Simulation summary

monoclinic CuIn2F8 (C2/m) was studied in r²SCAN, where its E_form equals -2.51 eV/atom. Within r²SCAN, hexagonal Sr2PdAuP2 (P-6m2) is found to have a DOS at E_F with SOC of 0.18 per eV per atom.